w-AlN, lithium–sulfur complex ($\mathrm{Li_{Al}}$–$\mathrm{S_{N}}$), charge +1, spin 1, about Cs symmetry, nucleus: N with 4 Al at 1.88 to 1.90 Å, 2.91 Å from the atom with the most spin, mean of 2 alike by r2SCAN on HSE06 geometries (remark: in a test radical the isotropic part was over 25% off the all-electron value) => ¹⁴N isotropic hyperfine coupling constant 1.96 MHz, axial part b of the ¹⁴N hyperfine interaction (A∥ = a$_{iso}$ + 2b) 1.41 MHz
β-Si3N4 (space group P63/m), Cd on Si's site, charge 0, spin 1, about Cs symmetry, nucleus: N with 2 Si at 1.71 Å and 1 Cd at 2.13 Å, 3.22 Å from the atom with the most spin by DD-PBE0 on HSE06 geometries => ¹⁴N isotropic hyperfine coupling constant 10.9 MHz, axial part b of the ¹⁴N hyperfine interaction (A∥ = a$_{iso}$ + 2b) 16.5 MHz, ¹⁴N nuclear quadrupole coupling constant 4.35 MHz, Voronoi spin population of the atom 0.674 electrons